First-principles data

formula, case, method, remark, result
interstitial H near the interface of SiO2 on the polar faces of 4H-SiC (model 3), "3.1 Å into the amorphous SiO2 from interface 1, the Si face, (0001), of 4H-SiC against SiO2, bonded to 1 O at charge +1, bonded to 1 Si at charge -1", HISS, one site in one model; its rebonding leaves an atom further out short of a bond; the defect moves or rebonds away from this site; its depth differs with its charge; the same calculation in HSE06 missed its lab check, effective correlation energy U_eff at charge state 0 -0.36 eV
a-InGaZnO4:O_i, "at a site where it rests at charge 0 as a peroxide ion, with O bonded to Ga at 1.86 Å, Ga at 2.25 Å, and O bonded to Zn at 1.92 Å", HSE06 (relaxed in HSE06), "a learned potential made the glass; not checked against measurements, and a related check on crystals missed; one site in one model; includes a lasting rearrangement of the glass", effective U of the defect -0.16 eV
extra Ag atom at an interstitial site near the amorphous Al2O3/amorphous InGa3Zn2O8 interface, "interface 2, 1.5 Å into a-InGa3Zn2O8, charge +3: bonded to 4 O, charge +1: bonded to 3 O + 1 Zn", HSE06 hybrid DFT, one site in one model; includes a wider rearrangement of the stack; the defect moves or rebonds away from this site; not converged with the cell's size, effective correlation energy U_eff at charge state +2 0.01 eV